r2SCAN predicts that ScHf5Si4 [P4/m] has a volume of 18.1 Å³/atom.

r2SCAN predicts that BaCa3Rh [#1] has an energy of formation of -0.21 eV/atom.

r2SCAN gives Hf2Rh3Pt3 [#47] a states at the Fermi level of 0.68 per eV per atom.

r2SCAN predicts that TmCoSi [#62] has a largest spin moment within a sphere without 4f moments of 0.91 μB, a mean spin splitting in the top 1 eV of filled states of 0.043 eV, a mean spin splitting in the bottom 1 eV of empty states of 0.058 eV, a largest spin polarisation of a current of 17 % and a best other order less best altermagnet of 3.8 meV per magnetic atom.

r2SCAN gives ZrNiAl5 [P4/mmm] a mean Bader basin volume (Zr) of 16.0 Å³, a mean Bader basin volume (Ni) of 28.5 Å³ and a mean Bader basin volume (Al) of 13.6 Å³.

r2SCAN predicts that ZrTi3 [#25] has a plasma frequency of 3.62 eV, a rms Fermi velocity of 3.34 ×10⁵ m/s, a resistivity times mean free path of 13.3 ×10⁻¹⁶ Ω m², a lowest plasma frequency of 3.59 eV, a highest plasma frequency of 3.66 eV and a resistivity times mean free path along best axis of 12.1 ×10⁻¹⁶ Ω m².

r2SCAN gives YbSn [#123] (remark: metallic, and in good metals electrons carry most of the heat) a bulk over shear modulus of 1.73, a longitudinal sound speed of 3.15 km/s, a transverse sound speed of 1.80 km/s, a mean sound speed of 2.00 km/s, a Debye temperature of 200 K and a minimum lattice thermal conductivity of 0.42 W/(m K).

r2SCAN gives Pt2In2Ga [Immm] a width of hyperbolic range of 0.00 eV and a mean interband ε2 from 800 to 2500 nm of 17.

r2SCAN gives KBiW2O8 [C2/c] a distance to the next valence band of 0.62 eV.

r2SCAN+rVV10 predicts that CrAmO6 [#5] has a bulk modulus of 35 GPa.

r2SCAN gives ScAg3Zn4 [#123] a states at the Fermi level per eV per atom of its element (Sc 3d) of 1.26, a states at the Fermi level per eV per atom of its element (Ag 4d) of 0.045 and a states at the Fermi level per eV per atom of its element (Zn 3d) of 0.007.

r2SCAN+rVV10 predicts that In7SnBi2 [#2] has a theoretical band gap with spin-orbit coupling of 0.00 eV.

r2SCAN predicts that Hf5MoSi4 [#83] has a nearest neighbours (Si–Si) of 2.42 Å, a nearest neighbours (Hf–Si) of 2.68 Å and a nearest neighbours (Mo–Si) of 2.69 Å.

r2SCAN predicts that BaSrZn2F8 [#82] has a volume of 15.5 Å³/atom.

r2SCAN+rVV10 predicts that C13H13BrN2O3 [#2] has a field gradient Vzz (Br) of 73.3 ×10²¹ V/m², a field gradient's asymmetry (Br) of 0.12, a quadrupole coupling size (Br) of 548 MHz and a highest NQR line (Br) of 274 MHz.

r2SCAN+rVV10 predicts that Sr6Bi2ON [#225] has a plasma frequency of 2.80 eV, a rms Fermi velocity of 5.96 ×10⁵ m/s and a resistivity times mean free path of 37.7 ×10⁻¹⁶ Ω m².

r2SCAN gives HfNiAl5 [#123] an elastic constant (C11) of 238 GPa, an elastic constant (C12) of 40.1 GPa, an elastic constant (C13) of 73.4 GPa, an elastic constant (C33) of 227 GPa, an elastic constant (C44) of 59.5 GPa and an elastic constant (C66) of 74.9 GPa.

r2SCAN gives Y4IrSe2S [Imma] a wavelength (dip in reflectance) of 670 nm and a reflectance (dip in reflectance) of 17 %.

r2SCAN shifted to the HSE06 gap gives KLi6IrO6 [#166] a refractive index at 589 nm (across c) of 2.34 and a refractive index at 589 nm (along c) of 2.14.

r2SCAN gives Zr3As2P [#164] a states at the Fermi level per eV per atom of its element (Zr 4d) of 0.80, a states at the Fermi level per eV per atom of its element (As 4s) of 0.010, a states at the Fermi level per eV per atom of its element (As 4p) of 0.13 and a states at the Fermi level per eV per atom of its element (P 3p) of 0.10.

r2SCAN gives HfRh4Zn2In [#123] a shear modulus of 80.8 GPa, a Young's modulus of 212 GPa, a Poisson ratio of 0.31, a density of 11.6 g/cm³, a hydrostatic bulk modulus of 191 GPa and a universal anisotropy index of 0.23.

HSE06 predicts that rhombohedral double perovskite lanthanum nickel manganese oxide has a sizes of the largest moments within atomic spheres (Mn) of 2.72 μB and a sizes of the largest moments within atomic spheres (Ni) of 1.67 μB. In experiments on La2NiMnO6 (double perovskite), the ordered moment is 3 μB (ceramic, for Mn, neutron diffraction) and the ordered moment is 1.9 μB (ceramic, for Ni, neutron diffraction).

r2SCAN+U+rVV10 predicts that Co3CrO8 [C2/m] has a bulk over shear modulus of 1.99, a longitudinal sound speed of 5.22 km/s, a transverse sound speed of 2.86 km/s, a mean sound speed of 3.19 km/s, a Debye temperature of 440 K and a minimum lattice thermal conductivity of 1.3 W/(m K).

r2SCAN gives CaGa3 [#194] a reflectance (450 nm) of 66 %, a reflectance (550 nm) of 69 %, a reflectance (633 nm) of 70 % and a reflectance (650 nm) of 69 %.